compound	symmetry	method	cell volume per atom [Å3/atom]
tetragonal La-Fe-In compound La2Fe2In	P4/mbm, no. 127	r²SCAN	24.0
orthorhombic Y-Sn-Bi compound YSnBi	Cmcm, no. 63	r²SCAN+rVV10	27.8
Rb2TlInSe4	I-4	r²SCAN+rVV10	33.5
orthorhombic titanium germanide Ti5Ge4	Pnma, no. 62	r²SCAN	16.0
triclinic In-Ga compound In4Ga	P-1, no. 2	r²SCAN	24.8
monoclinic thallium manganese oxide TlMn4O8	C2/m, no. 12	r²SCAN+U	15.2
Ca6Zn2O	P21/c	r²SCAN	27.4
orthorhombic Sr-Pd-Au-Sn compound Sr3Pd2Au2Sn4	Immm, no. 71	r²SCAN	26.6
tetragonal nickel aluminum germanide Ni6AlGe	P4/mmm, no. 123	r²SCAN	11.0
monoclinic lithium iron ruthenium oxide Li4FeRuO6	C2, no. 5	r²SCAN+U	8.9
La2Zn	I4/mmm	r²SCAN	30.4
HgBrF5	C2/c	r²SCAN+rVV10	13.7